Calculated properties

Crystal & Symmetry & Case & Theory & Remark & E_surf [J m-2] \\
\hline
MgPd6Zn5 & Cmmm & (010) surface, 12.3 Å film & r²SCAN+D3(BJ) & - & 1.94 \\
ZrTi₂V₂N₅ (110) & I4/mmm & 8.5 Å film & r²SCAN & - & 1.21 \\
ScV₂B₆ (10-10) & P6/mmm & 9.1 Å film & r²SCAN+D3(BJ)-ATM & - & 4.36 \\
IrAsTe (001) & P2₁3 & 9.2 Å film & r²SCAN & - & 1.14 \\
TiTaSb (100) & I4/mmm & 8.0 Å film & LDA & doubtful: it includes the strain energy of another functional's geometry & 1.90 \\
TiPtCuAl (110) & F-43m & 4.3 Å film & HSE06 & doubtful: it includes the strain energy of another functional's geometry & 1.85 \\
Ir₅Pt (110) & P4/mmm & 7.7 Å film & WC & doubtful: it includes the strain energy of another functional's geometry & 3.08 \\
Ca₄PdAg (101) & P4/mcc & 9.5 Å film & mBEEF & doubtful: it includes the strain energy of another functional's geometry & 0.54 \\
SrIrSi (100) & P4/nmm & 8.2 Å film & HSE06 & doubtful: it includes the strain energy of another functional's geometry & 1.19 \\
fcc ruthenium monohydride (110) & - & 11.2 Å film & PBEsol & - & 2.66 \\
RuRh₃ (111) & Pm-3m & 8.7 Å film & r²SCAN+SOC & doubtful: it includes the strain energy of another functional's geometry & 2.35 \\
SrMgAu (010) & Pnma & 8.9 Å film & BEEF-vdW & doubtful: it includes the strain energy of another functional's geometry & 0.66 \\
Nb₈Ru (101) & I4/mmm & 9.2 Å film & PET-OMat-S (machine-learned potential) & - & 2.37 \\
Au₄Cu₄In (100) & I4/m & 12.1 Å film & HSE06 & doubtful: it includes the strain energy of another functional's geometry & 1.03 \\
barium zinc oxysulfide (100) & Pca2₁ & 9.4 Å film & r²SCAN & - & 0.43 \\
Cs2Pt2NiSe4 & Fmmm & (110) surface, 5.7 Å film & r²SCAN & - & 0.73 \\
ScTaCo2Bi2 & Pmn21 & (100) surface, 8.6 Å film & SevenNet-0 (machine-learned potential) & - & 0.96 \\
Mg₃ZnAl (001) & C2/m & 8.3 Å film & HSE06 & doubtful: it includes the strain energy of another functional's geometry & 0.81 \\
Ti₅WRu₆ (001) & Immm & 6.5 Å film & PBEsol & - & 2.67 \\
Hf₂Te₃ (10-10) & R-3 & 7.9 Å film & HSE06 & doubtful: it includes the strain energy of another functional's geometry & 0.58 \\
Y₃Cu₂In₃ (10-10) & P-62m & 6.5 Å film & r²SCAN & - & 1.42 \\
L21 MgNi₂Sb (110) & - & 10.8 Å film & HSE06 & doubtful: it includes the strain energy of another functional's geometry & 0.94 \\
Sr₂PtH₆ (110) & Cmce & 7.7 Å film & r²SCAN & - & 0.65 \\
Fe₃Co₂ (001) & I4/mmm & 14.1 Å film & HSE06 & doubtful: it includes the strain energy of another functional's geometry & 2.59 \\
RhCu₅ (010) & C2/m & 3.6 Å film & r²SCAN & - & 1.88 \\
YNiAl4Ge2 & R-3m & (11-20) surface, 8.1 Å film & SevenNet-0 (machine-learned potential) & - & 0.92 \\
YScPd & Pnma & (001) surface, 4.2 Å film & HSE06 & doubtful: it includes the strain energy of another functional's geometry & 1.02 \\
VCo₂Ga (110) & Fm-3m & 8.0 Å film & LDA & doubtful: it includes the strain energy of another functional's geometry & 2.28 \\
VRh (001) & P2/m & 19.5 Å film & r²SCAN & - & 2.60 \\
Zr₄CoAg (110) & P4/mmm & 6.8 Å film & EAM (force field) & - & 1.55 \\
Ti₂Si (100) & I4/mcm & 15.2 Å film & SCAN+rVV10 & doubtful: it includes the strain energy of another functional's geometry & 3.06 \\
RbAu2PSe4 & I222 & (001) surface, 13.1 Å film & HISS & doubtful: it includes the strain energy of another functional's geometry & 0.11 \\